Computed values

formula; system; theory; remark; result
polar orthorhombic (Pca21) Hf0.5Zr0.5O2 with Al on 12.5% of the cation sites and F on 6.25% of the anion sites; zero stress, single Hf14Zr14Al4O60F4 SQS, single domain, axis 1 ∥ long axis, axis 3 ∥ P (fluorite reference); DFT (LDA); "not checked against measurements; a more distorted form of the stress-free polar phase is lower"; d33,f of a substrate-clamped film along the c axis -4.29 pm/V
SiH2* ⟶ SiH* + H* dissociation on the mixed Ru/Si-terminated (110) facet of RuSi (CsCl type); -; harmonic transition-state theory on RPBE//rev-vdW-DF2; -; "log10(kf/s⁻¹) at 200 °C 8.0; log10(kf/s⁻¹) at 300 °C 8.9; log10(kf/s⁻¹) at 400 °C 9.6; log10 of the reverse reaction rate per site in s⁻¹ at unit coverages and 300 °C 10.2"
one W adatom on free-standing monolayer h-BN with a four-atom hole (one N and its three neighbours) whose 6 rim atoms are replaced by O; as adsorbed; r²SCAN+rVV10; this method missed its lab check; distance from the sheet's mid-plane 1.79 Å
splitting of SiFCH3* into CH3* and SiF* on the tetragonal MoSi2(112) surface with silicon as the outermost layer; -; harmonic transition-state theory on rev-vdW-DF2; "this method missed its lab check on barriers; the surface itself rearranges"; log10 of the reverse reaction rate per site in s⁻¹ at unit coverages and 300 °C 1.7
gallium antimonide-I; germanium substitutional on gallium; DD-RSH-CAM; -; "d_min(Ge–Sb), q = +1 2.65 Å; Ge dopant offset from the lattice site at q = +1 0.02 Å; d_min(Ge–Sb), q = 0 2.68 Å; Ge dopant offset from the lattice site at q = 0 0.07 Å"
reaction H3PO3(g) → HOPHO(g) + OH(g); parent molecule: phosphonic acid; PBE0-D3(BJ)//ωB97X-D3(BJ); not checked against measurements; energy required to break the bond at T = 0 K 4.88 eV
amorphous SiO2 with 1.4 free OH per nm²; "etch step (*O)2SiF2 + HF(g) + HF(g) → (*O)SiF3 + *OH + HF(g) (HF breaking the Si-O back bond, with a second HF as the proton's relay; once the site has reacted with 1 HF), at the Si that starts bonded to F at 1.58, F at 1.58, O at 1.59 and O at 1.60 Å, whose 1.60 Å bond breaks, 1.45 nm² cell"; r²SCAN+rVV10; "one patch of a glass that a learned potential made; one site of one small amorphous model; the surface is metastable, as it has a lower form; charges from the smooth valence density"; "Bader charge of the reacting O atom at the transition state -1.57 e; Bader charge of the reacting Si atom at the transition state 3.29 e"
clean C54-TiSi2(001); "HfCl4 adsorbed on a full inhibitor layer of butanethiol (bound by BuSH → C4H9S* + H*; 5.1 per nm²), less one molecule per cell,, cell footprint 1.57 nm²"; transition-state theory on r²SCAN+rVV10; "not checked against measurements; it binds more strongly between the inhibitors; rates may be too high at low temperature; the slab has a lower form; with estimated vibrations"; "Arrhenius activation energy for molecular desorption (250 °C) 0.40 eV; log10(ν_des / s⁻¹) for desorption of the intact molecule at 250 °C 16.5; 150 °C rate constant for desorption as the intact molecule, as log10(k/s⁻¹) 11.7; 250 °C rate constant for desorption as the intact molecule, as log10(k/s⁻¹) 12.7"
dissociation of adsorbed AlH2(N(CH3)2) into adsorbed AlH2 and adsorbed N(CH3)2 on Mo(110); -; harmonic transition-state theory on RPBE//rev-vdW-DF2; -; "log10(kf/s⁻¹) at 200 °C 8.5; log10(kf/s⁻¹) at 300 °C 9.3; log10(kf/s⁻¹) at 400 °C 9.9; log10 of the reverse reaction rate per site in s⁻¹ at unit coverages and 300 °C 7.5; log10 of the reaction probability per incident gas molecule at 300 °C 0.0"
aqueous oxidation of the Si-B bond of SiH2(OH)-BH3⁻ (a cluster model of boron-doped silicon) by H2O2; microsolvated by 3 additional waters, 1 mol/L etchant, concerted oxidation; ωB97M-V/C-PCM//B3LYP-D4; "this method missed its lab check; probably too high, as this functional overestimates saddles with a long O-O bond"; Gibbs energy of the transition state relative to the separated reactants (Si-O forms, B-O forms, Si-B breaks, O-O breaks and H transfer, 25 °C) 136.1 kJ/mol
gas-phase dissociation InHMeCl⁺ → InMeCl⁺ + H; -; ωB97M-V//ωB97X-D3(BJ); not checked against measurements; reaction energy for dissociation at 0 K 0.54 eV
bare TiN(100); "bis(cyclopentadienyl)ruthenium adsorbed on a full inhibitor layer of pyridine (bound by pyridine → C5H4N* + ½ H2; 4.5 per nm²), less one molecule per cell,, 1.78 nm² cell, gas at 10 Pa"; transition-state theory on rev-vdW-DF2//r²SCAN+rVV10; "not checked against measurements; with estimated vibrations"; log10(equilibrium coverage) of the molecularly adsorbed species at 250 °C, as a fraction of sites and with reactions neglected -8.4